HfNbTaTiC4 in P-1, -1.6% equibiaxial strain in (100) by DFT (r2SCAN) => maximum first-shell Hf–neighbour separation r_max 2.264 Å, strain component in the direction normal to (100) 0.905 %